{"formula": "Pt6PdGe", "sg": "Fmmm, #69", "xc": "r2SCAN meta-GGA", "average Pd Bader charge [e]": 0.08, "average Pt Bader charge [e]": -0.14, "average Ge Bader charge [e]": 0.75}
{"formula": "Cr4MnAgS8", "sg": "F-43m, #216", "xc": "r2SCAN meta-GGA", "average Ag Bader charge [e]": 0.48, "average Mn Bader charge [e]": 1.28, "average Cr Bader charge [e]": 1.41, "average S Bader charge [e]": -0.92}
{"formula": "VMo8", "sg": "I4/mmm", "xc": "r2SCAN meta-GGA", "average V Bader charge [e]": 0.73, "average Mo Bader charge [e]": -0.09}
{"formula": "Bi2Pd2TiMg", "sg": "I-42d, #122", "xc": "r2SCAN meta-GGA", "average Mg Bader charge [e]": 1.60, "average Ti Bader charge [e]": 1.44, "average Pd Bader charge [e]": -1.21, "average Bi Bader charge [e]": -0.31}
{"formula": "Pt8La3Ge3", "sg": "C2/m, #12", "xc": "r2SCAN meta-GGA", "average La Bader charge [e]": 1.70, "average Pt Bader charge [e]": -0.82, "average Ge Bader charge [e]": 0.48}
{"formula": "Cr3V2Ge", "sg": "P63/mmc, #194", "xc": "r2SCAN meta-GGA", "average V Bader charge [e]": 0.83, "average Cr Bader charge [e]": -0.18, "average Ge Bader charge [e]": -1.13}
{"formula": "AuCuSrGe2", "sg": "I-4m2, #119", "xc": "r2SCAN meta-GGA", "average Sr Bader charge [e]": 1.40, "average Cu Bader charge [e]": -0.03, "average Au Bader charge [e]": -0.80, "average Ge Bader charge [e]": -0.29}
{"formula": "Ni2Co", "sg": "P21/m, #11", "xc": "r2SCAN meta-GGA", "average Co Bader charge [e]": 0.13, "average Ni Bader charge [e]": -0.07}
{"formula": "C22H14Br2O2", "sg": "P-1, #2", "xc": "r2SCAN+rVV10", "average C Bader charge [e]": 0.08, "average H Bader charge [e]": 0.06, "average O Bader charge [e]": -1.16, "average Br Bader charge [e]": -0.10}
{"formula": "InMnAg2Se4", "sg": "I-4, #82", "xc": "r2SCAN+rVV10", "average Ag Bader charge [e]": 0.35, "average Mn Bader charge [e]": 1.12, "average In Bader charge [e]": 1.13, "average Se Bader charge [e]": -0.74}
{"formula": "AgTmSrSe3", "sg": "P21/m, #11", "xc": "r2SCAN+rVV10", "average Ag Bader charge [e]": 0.12, "average Sr Bader charge [e]": 1.53, "average Tm Bader charge [e]": 1.90, "average Se Bader charge [e]": -1.18}
{"formula": "Mg2Ir2Ge", "sg": "C2/c", "xc": "r2SCAN meta-GGA", "average Mg Bader charge [e]": 1.61, "average Ir Bader charge [e]": -1.73, "average Ge Bader charge [e]": 0.24}